DFT results

We ran RPBE ΔSCF on r2SCAN+rVV10 geometries on a surface Cu atom (bonded to 8 Cu, and to Cl and W of the adsorbate; 0.1 Å above the adsorbate-free surface's top heavy atom; one of 2 alike) beside the adsorbed product of the step WCl5 → WCl4* + Cl* on pristine copper (100) substrate (areal coverage of 0.99 per square nanometer) (remark: its lab check passed, but had no case like this; may be in another magnetic state; the product may have lower forms) and found that its Cu 2p3/2 BE (vs. EF, one-point calibration to experiment) is 932.33 eV and its Cu 2p3/2 CLS relative to the substrate component is -0.48 eV.